gas-phase reaction CoCl2 → CoCl + Cl
functional: a collision-limit estimate on r²SCAN-D4//PBE0-D3(BJ) with Lindemann falloff
remark: not checked against measurements
log k upper limit (base 10, k in s⁻¹) at 300 °C and 100 Pa N2: -27.3

gas-phase reaction CH3C(O)CHO → CH3CO + HCO
functional: a collision-limit estimate on r²SCAN-D4//PBE0-D3(BJ) with Lindemann falloff
remark: not checked against measurements
log k upper limit (base 10, k in s⁻¹) at 300 °C and 100 Pa N2: -7.8

gas-phase reaction CH3CH(OH)CH2NCH2 → CH3CH(CH2)OH + CH2N
functional: a collision-limit estimate on ωB97M(2)//PBE0-D3(BJ) with Lindemann falloff
remark: not checked against measurements
log k upper limit (base 10, k in s⁻¹) at 300 °C and 100 Pa N2: -9.4

the gas-phase reaction Cu(Me-amd) → Cu + Me-amd, Me-amd: N,N'-dimethylacetamidinate
functional: a collision-limit estimate on ωB97M(2)//PBE0-D3(BJ) with Lindemann falloff
remark: not checked against measurements
log k upper limit (base 10, k in s⁻¹) at 300 °C and 100 Pa N2: -8.5

the gas-phase reaction BBr3 → BBr2 + Br
functional: a collision-limit estimate on r²SCAN-D4//PBE0-D3(BJ) with Lindemann falloff
remark: not checked against measurements
log k upper limit (base 10, k in s⁻¹) at 300 °C and 100 Pa N2: -22.8

the gas-phase reaction WO2I → WOI + O
functional: a collision-limit estimate on r²SCAN-D4//PBE0-D3(BJ) with Lindemann falloff
remark: not checked against measurements
log k upper limit (base 10, k in s⁻¹) at 300 °C and 100 Pa N2: -49.2

gas-phase reaction TiI4 → TiI3 + I
functional: a collision-limit estimate on PBE0-D3(BJ) with Lindemann falloff
remark: not checked against measurements
log k upper limit (base 10, k in s⁻¹) at 300 °C and 100 Pa N2: -5.7

gas-phase reaction CoCp2 → CoCp + Cp
functional: a collision-limit estimate on CCSD(T)//PBE0-D3(BJ) with Lindemann falloff
remark: not checked against measurements; a large T1 diagnostic; a ground state's spin is unsure
log k upper limit (base 10, k in s⁻¹) at 300 °C and 100 Pa N2: -18.1

gas-phase reaction WOBr → WBr + O
functional: a collision-limit estimate on PBE0-D3(BJ) with Lindemann falloff
remark: not checked against measurements
log k upper limit (base 10, k in s⁻¹) at 300 °C and 100 Pa N2: -53.3

gas-phase reaction cyclo[CH(SiCl3)CHCHCHCH] → cyclo[C(SiCl3)CHCHCHCH] + H
functional: a collision-limit estimate on r²SCAN-D4//PBE0-D3(BJ) with Lindemann falloff
remark: not checked against measurements
log k upper limit (base 10, k in s⁻¹) at 300 °C and 100 Pa N2: -12.5

gas-phase reaction CH3CH(CH3)NHCCH → CH3CHNHCCH + CH3
functional: a collision-limit estimate on PBE0-D3(BJ) with Lindemann falloff
remark: not checked against measurements
log k upper limit (base 10, k in s⁻¹) at 300 °C and 100 Pa N2: -11.0

the gas-phase reaction PtF6 → PtF5 + F
functional: a collision-limit estimate on PBE0-D3(BJ) with Lindemann falloff
remark: not checked against measurements; spin-orbit coupling is treated only roughly
log k upper limit (base 10, k in s⁻¹) at 300 °C and 100 Pa N2: -1.9

gas-phase reaction AlH2(EtCp) → AlH2 + EtCp
functional: a collision-limit estimate on CCSD(T)//PBE0-D3(BJ) with Lindemann falloff
remark: not checked against measurements
log k upper limit (base 10, k in s⁻¹) at 300 °C and 100 Pa N2: -11.5

the gas-phase reaction Al(Me-amd)I2 → Al(CH3NC(CH3)NCH2)I2 + H, Me-amd: N,N'-dimethylacetamidinate
functional: a collision-limit estimate on PBE0-D3(BJ) with Lindemann falloff
remark: not checked against measurements
log k upper limit (base 10, k in s⁻¹) at 300 °C and 100 Pa N2: -16.0

gas-phase reaction SiI3OCH(CH3)2 → SiI2OCH(CH3)2 + I
functional: a collision-limit estimate on CCSD(T)//PBE0-D3(BJ) with Lindemann falloff
remark: not checked against measurements
log k upper limit (base 10, k in s⁻¹) at 300 °C and 100 Pa N2: -9.2

gas-phase reaction Al(CH3)2Cp → Al(CH3)Cp + CH3
functional: a collision-limit estimate on PBE0-D3(BJ) with Lindemann falloff
remark: not checked against measurements
log k upper limit (base 10, k in s⁻¹) at 300 °C and 100 Pa N2: -10.1

gas-phase reaction cod → cyclo[CH2CH2CHCHCH2CHCHCH] + H, cod: 1,5-cyclooctadiene
functional: a collision-limit estimate on ωB97M-V//PBE0-D3(BJ) with Lindemann falloff
remark: not checked against measurements
log k upper limit (base 10, k in s⁻¹) at 300 °C and 100 Pa N2: -15.1

the gas-phase reaction cyclo[CH(CH3)CH2CH2CH2CH2] → cyclo[CH2CH2CH2CH2CH] + CH3
functional: a collision-limit estimate on ωB97M-V//PBE0-D3(BJ) with Lindemann falloff
remark: not checked against measurements
log k upper limit (base 10, k in s⁻¹) at 300 °C and 100 Pa N2: -13.8

gas-phase reaction Ir(hfac)(CO)2 → Ir(hfac)(CO) + CO, hfac: hexafluoroacetylacetonate
functional: a collision-limit estimate on PBE0-D3(BJ) with Lindemann falloff
remark: not checked against measurements
log k upper limit (base 10, k in s⁻¹) at 300 °C and 100 Pa N2: -9.0

the gas-phase reaction Cu(hfac)(vtms) → Cu(vtms) + hfac, hfac: hexafluoroacetylacetonate, vtms: vinyltrimethylsilane, SiC5H12
functional: a collision-limit estimate on ωB97M-V//PBE0-D3(BJ) with Lindemann falloff
remark: not checked against measurements
log k upper limit (base 10, k in s⁻¹) at 300 °C and 100 Pa N2: -23.6

the gas-phase reaction cyclo[C(CO)CHCHCHCH] → cyclo[CCHCHCHCH] + CO
functional: a collision-limit estimate on ωB97M-V//PBE0-D3(BJ) with Lindemann falloff
remark: not checked against measurements; spin-contaminated
log k upper limit (base 10, k in s⁻¹) at 300 °C and 100 Pa N2: -11.1

the gas-phase reaction N(CH3)3 → N(CH3)2 + CH3
functional: a collision-limit estimate on ωB97M-V//PBE0-D3(BJ) with Lindemann falloff
remark: not checked against measurements
log k upper limit (base 10, k in s⁻¹) at 300 °C and 100 Pa N2: -10.1

gas-phase reaction Al(hfac)Cl2 → AlCl2 + hfac, hfac: hexafluoroacetylacetonate
functional: a collision-limit estimate on r²SCAN-D4//PBE0-D3(BJ) with Lindemann falloff
remark: not checked against measurements
log k upper limit (base 10, k in s⁻¹) at 300 °C and 100 Pa N2: -29.9

gas-phase reaction AlBr3 → AlBr2 + Br
functional: a collision-limit estimate on ωB97M-V//PBE0-D3(BJ) with Lindemann falloff
remark: not checked against measurements
log k upper limit (base 10, k in s⁻¹) at 300 °C and 100 Pa N2: -22.9

gas-phase reaction Al(CH3O)Cl2 → Al(HCHO)Cl2 + H
functional: a collision-limit estimate on CCSD(T)//PBE0-D3(BJ) with Lindemann falloff
remark: not checked against measurements
log k upper limit (base 10, k in s⁻¹) at 300 °C and 100 Pa N2: -19.1

gas-phase reaction CH3NHCN → CH3NCN + H
functional: a collision-limit estimate on ωB97M-V//PBE0-D3(BJ) with Lindemann falloff
remark: not checked against measurements
log k upper limit (base 10, k in s⁻¹) at 300 °C and 100 Pa N2: -18.2

the gas-phase reaction ZrCp2Cl2 → ZrCp2Cl + Cl
functional: a collision-limit estimate on ωB97M-V//PBE0-D3(BJ) with Lindemann falloff
remark: not checked against measurements
log k upper limit (base 10, k in s⁻¹) at 300 °C and 100 Pa N2: -21.4

gas-phase reaction Al(Me-amd)I2 → Al(Me-amd)I + I, Me-amd: N,N'-dimethylacetamidinate
functional: a collision-limit estimate on ωB97M(2)//PBE0-D3(BJ) with Lindemann falloff
remark: not checked against measurements
log k upper limit (base 10, k in s⁻¹) at 300 °C and 100 Pa N2: -16.1

gas-phase reaction cyclo[C(CHCH2)CHCHCHCHCH] → cyclo[C(CCH2)CHCHCHCHCH] + H
functional: a collision-limit estimate on CCSD(T)//PBE0-D3(BJ) with Lindemann falloff
remark: not checked against measurements
log k upper limit (base 10, k in s⁻¹) at 300 °C and 100 Pa N2: -22.4

gas-phase reaction SiH3N(C(CH3)(NCH(CH3)2))(CH(CH3)2) → HiPr-amd + SiH2, HiPr-amd: N,N'-diisopropylacetamidine
functional: transition-state theory on ωB97M-V//PBE0-D3(BJ) with Lindemann falloff
remark: this method missed its lab check on main-group rates; the saddle lies below the separated products
log k upper limit (base 10, k in s⁻¹) at 300 °C and 100 Pa N2: -5.0

gas-phase reaction Mo(CO)6 → Mo(CO)5 + CO
functional: a collision-limit estimate on ωB97M-V//PBE0-D3(BJ) with Lindemann falloff
remark: not checked against measurements
log k upper limit (base 10, k in s⁻¹) at 300 °C and 100 Pa N2: 4.4

gas-phase reaction CpH → Cp + H
functional: a collision-limit estimate on ωB97M(2)//PBE0-D3(BJ) with Lindemann falloff
remark: not checked against measurements
log k upper limit (base 10, k in s⁻¹) at 300 °C and 100 Pa N2: -14.3